First-principles data

PBEsol predicts that Sn substituting for Bi in Hf3Zr3ZnBi2 (space group P31m) (1 in 12) has a DOS within ~0.4 eV of EF of 0.635 states/eV per atom.

HSE06 gives Re_W (next to 3 Mo, 4 Ta and 7 W) in MoW4Ta2 (space group R-3m) (sublattice concentration 1/16) a DOS within ~0.4 eV of EF of 0.300 states/eV per atom.

HSE12s predicts that Cl_N in NiLaN (space group P42/mmc) (sublattice concentration 1/8) has a DOS within ~0.4 eV of EF of 0.262 states/eV per atom.

PBEsol gives Te_Sb in CuCaSb (space group P63/mmc) (sublattice concentration 1/8) a DOS within ~0.4 eV of EF of 0.338 states/eV per atom.

SOGGA gives neutral H_i in GaGeSb (space group R-3m) (24 atoms per supercell) a DOS within ~0.4 eV of EF of 0.183 states/eV per atom.

MS-PBEl gives InZrSb2 (space group Amm2) a DOS within ~0.4 eV of EF of 0.351 states/eV per atom.

r2SCAN predicts that Mg_Ti (site 1 of 2) in ordered TiIrCoGa0.5Al0.5 (space group P-4m2) (sublattice concentration 1/8) has a DOS within ~0.4 eV of EF of 0.309 states/eV per atom, a spin polarization around the Fermi energy of 65.32 %, a total spin moment per cell of 6.086 μB and a max. atomic spin moment ms of 1.226 μB.

PBEsol predicts that neutral v_Sb in ordered ZrSb0.5As0.25P0.25 (space group P-3m1) (32 atoms per supercell) has a DOS within ~0.4 eV of EF of 0.399 states/eV per atom.